Calculated properties

crystal & system & method & remark & result \\
\hline
P substituting for Si at the coincidence interface of tetragonal WSi$_{2}$(110) with Ta-terminated WC-type TaN(0001) & Γ = 1/0.71 atoms/nm², 4:9 interface supercell, twisted by 0.2°, TaN lattice strained 3.1% and 2.3% & r2SCAN & not checked against measurements; an idealized interface, with no sites tried inside the TaN & segregation energy from a substitutional site in bulk WSi2 (negative if bound) (most stable site) -0.60 eV \\
amorphous Ga-Zn-O with Ga:Zn = 1:5 & O atom (bonded to 1 Ga and 3 Zn at 1.91 to 2.04 Å), quenched sample no. 4, free of defects & HSE06 on r2SCAN geometries & such values missed their lab check; a learned potential made the glass & quadrupole coupling C_Q of ¹⁷O 1.52 MHz \\